{"formula": "MgPdTeO₆", "sg": "P-31c", "xc": "r2SCAN with spin–orbit coupling", "intrinsic a-axis conductivity per unit relaxation time (σa/τ) at T = 900 K [×10¹⁸ per Ω m s]": 5.4e-05, "σcc/τ at zero doping and T = 900 K [×10¹⁸ per Ω m s]": 6.3e-05}
{"formula": "NaAuSn", "sg": "Pnma", "xc": "DFT (r2SCAN)", "Au NQCC (absolute value) [MHz]": 244, "highest pure quadrupole resonance frequency of gold [MHz]": 123}
{"formula": "BaTi₂O₅ (barium dititanate)", "sg": "Pnma", "case": "Nb_Ti center, on the 4c site with fractional coordinates (0.27, 0.25, 0.9)", "xc": "r2SCAN with HSE06 band edges", "(+1/0) donor level above the valence band [eV]": 4.00, "(+1/0) donor level below the conduction band [eV]": 0.54}
{"formula": "SrLu₂O₄ (strontium lutetium oxide)", "sg": "Pnma", "xc": "DFT (r2SCAN)", "dimensionless Fröhlich hole–phonon coupling constant": 5.14, "binding energy E_pol of a hole polaron [meV]": 358}
{"formula": "FeNiRhIr", "sg": "Pmm2", "case": "193Ir Mössbauer spectrum", "xc": "DFT (r2SCAN)", "electric quadrupole splitting at the iridium nucleus [mm/s]": 1.57, "main component Vzz of the EFG tensor at Ir [×10²¹ V/m²]": 9.95, "η of the EFG at Ir": 0.38}
{"formula": "La₃Mg₃PdAu₂", "sg": "P-62m", "xc": "DFT (r2SCAN)", "main component Vzz of the EFG tensor at Au [×10²¹ V/m²]": 30.4, "η of the EFG at Au": 0.00, "Au NQCC (absolute value) [MHz]": 403, "highest pure quadrupole resonance frequency of gold [MHz]": 201}
{"formula": "Sr₂IrPd₃As₄", "sg": "P-4m2", "xc": "DFT (r2SCAN)", "Ir NQCC (absolute value) [MHz]": 109, "highest pure quadrupole resonance frequency of iridium [MHz]": 54.4}
{"formula": "Pd₇Pt₂In₃", "sg": "Fmmm", "xc": "DFT (r2SCAN)", "main component Vzz of the EFG tensor at Pt [×10²¹ V/m²]": -7.50, "η of the EFG at Pt": 0.13}
{"formula": "Zr₆Co₅Ru", "sg": "Cmmm", "xc": "r2SCAN with spin–orbit coupling", "orbital moment of Ru for c-axis magnetisation [μB]": 0.010, "orbital moment μL of Ru for spins parallel to the a axis [μB]": 0.011}
{"formula": "Mg₄Pt₂Au", "sg": "R-3m", "case": "Mössbauer hyperfine parameters of 197Au", "xc": "DFT (r2SCAN)", "electric quadrupole splitting at the gold nucleus [mm/s]": 0.23, "main component Vzz of the EFG tensor at Au [×10²¹ V/m²]": 2.19, "η of the EFG at Au": 0.00}
{"formula": "AuSb2P", "sg": "Pmm2", "case": "197Au Mössbauer spectrum", "xc": "DFT (r2SCAN)", "electric quadrupole splitting at the gold nucleus [mm/s]": 1.02, "main component Vzz of the EFG tensor at Au [×10²¹ V/m²]": 9.57, "η of the EFG at Au": 0.05}
{"formula": "B-Nb2O5", "sg": "C2/c", "case": "interstitial Nb, in the growth that favours it most", "xc": "r2SCAN with HSE06 band edges", "remark": "further charges may be stable", "defect formation enthalpy with the Fermi energy at midgap [eV]": -4.83}
{"formula": "CuAu₂F₆", "sg": "C2/c", "xc": "DFT (r2SCAN)", "main component Vzz of the EFG tensor at Au [×10²¹ V/m²]": -25.2, "η of the EFG at Au": 0.76}
{"formula": "Fm-3m PbS(111) on P21/c NdCuS2(001)", "xc": "r2SCAN+rVV10 with HSE06 band edges", "remark": "4f levels left out; this method missed its lab check", "CBM of PbS relative to NdCuS₂ [eV]": -0.61}
{"formula": "SrBi2Nb2O9", "sg": "Cmc21", "case": "Sr on Bi's site, in the growth that favours it most", "xc": "r2SCAN with HSE06 band edges", "defect formation enthalpy with the Fermi energy at midgap [eV]": 0.38}
{"formula": "corundum-type indium(III) oxide", "sg": "R-3c", "case": "Cl_O center, under the most favorable growth conditions for the defect", "xc": "r2SCAN with HSE06 band edges", "remark": "further charges may be stable", "defect formation enthalpy with the Fermi energy at midgap [eV]": 0.13}
{"formula": "YCrWO6", "sg": "P-31c", "xc": "r2SCAN with spin–orbit coupling", "anisotropy constant K [MJ/m³]": 0.0038, "magneto-crystalline anisotropy energy E_MCA [meV per magnetic atom]": 0.0026}
{"formula": "Rb₂LiCrBr₆", "sg": "P-3m1", "xc": "r2SCAN with spin–orbit coupling", "anisotropy constant K [MJ/m³]": 0.0002, "magneto-crystalline anisotropy energy E_MCA [meV per magnetic atom]": 0.0003}
{"formula": "SrCoPdGe₂", "sg": "I-4m2", "xc": "r2SCAN with spin–orbit coupling", "anisotropy constant K [MJ/m³]": 0.0009, "magneto-crystalline anisotropy energy E_MCA [meV per magnetic atom]": 0.0006}
{"formula": "TiCoNi", "sg": "P-3m1", "xc": "DFT (r2SCAN)", "Curie point [K]": 321, "mean-field critical temperature [K]": 421, "Weiss temperature [K]": 421, "spin-wave stiffness constant D [meV Å²]": 675, "micromagnetic exchange constant [pJ/m]": 8.8}
{"formula": "TlMnScS₃", "sg": "Cmcm", "xc": "r2SCAN with spin–orbit coupling", "orbital moment per Mn atom for M ∥ [−0.13 1 0] [μB]": 0.009, "orbital moment of Mn for c-axis magnetisation [μB]": 0.005}
{"formula": "BaTe₃O₈", "sg": "C2/c", "case": "p-type conduction", "xc": "r2SCAN with spin–orbit coupling", "maximum S²σ/τ at 900 K [×10¹⁰ W/(m K² s)]": 16}
{"formula": "La₅Os₂O₁₂", "sg": "C2/m", "xc": "DFT (r2SCAN)", "main component Vzz of the EFG tensor at Os [×10²¹ V/m²]": -39.0, "η of the EFG at Os": 0.88, "Os NQCC (absolute value) [MHz]": 812, "highest pure quadrupole resonance frequency of osmium [MHz]": 455}
{"formula": "MnCu₅Au₂", "sg": "I4/mmm", "xc": "r2SCAN with spin–orbit coupling", "orbital moment of Mn for c-axis magnetisation [μB]": 0.015, "orbital moment μL of Mn for spins parallel to the a axis [μB]": 0.003}